Computed values

r2SCAN gives tetragonal ordered Sr2Zn0.5Cd0.5Ge2OS6 (P-4, tetragonal) a calculated band gap of 2.94 eV. HSE06 predicts that orthorhombic Pt5Ag3 (Amm2, orthorhombic) (biaxially strained by +1% in the (001) plane) has a calculated band gap of 0.00 eV. GW (G0W0 from r2SCAN) predicts that C10H8BrN3O2 (P21/m) (-1% biaxial strain in the (001) plane) has a calculated band gap of 4.83 eV. HSE06 gives Rh6SnPb (C2/m) (C2/m order) a calculated band gap of 0.00 eV.